Calculated properties

| crystal | symmetry | case | functional | remark | result |
|---|---|---|---|---|---|
| Ba3Au2Zn2P4 | P-3m1 | Al substituting for Zn, 1 in 8 | r²SCAN+SOC | - | density of electronic states g(E) within roughly 0.4 eV on either side of the Fermi level 0.215 states/eV per atom |
| TiMo2Ga2(100) surface | P4/mbm | thickness t = 10.0 Å | r²SCAN+SOC | - | WF 4.28 eV |
| Fe5Co4(110) surface | I4/mmm | thickness t = 5.9 Å | r²SCAN | - | density of electronic states g(E) within roughly 0.2 eV on either side of the Fermi level 0.679 states/eV per atom; spin polarization P close to the Fermi level -66.95 %; largest on-site spin moment 3.088 Bohr magnetons |
| Cs2GeBr6(110) surface | Fm-3m | thickness t = 11.3 Å | HSE06 | - | calculated min. direct gap 2.248 eV |
| rock-salt SnTe | Fm-3m | Ru substituting for Sn, 1 in 16 | HSE06 | - | substitution energy 1.43 eV |
| BaMnP2Se8 | P-3 | (11-20) surface, 9.1 Å film | HSE06 | - | net magnetic moment μ 0.25 μ_B/atom |
| ScCu2Al3 | P6/mmm | Hf_Sc center, 25% Hf doping | HSE06 | doubtful: the k-mesh, or the interpolation on it, may be too coarse | density of electronic states g(E) within roughly 0.4 eV on either side of the Fermi level 0.238 states/eV per atom |
| TaV3Ga2C2(11-20) surface | P3m1 | thickness t = 4.4 Å | r²SCAN+D3(BJ)-ATM | - | density of electronic states g(E) within roughly 0.2 eV on either side of the Fermi level 0.507 states/eV per atom |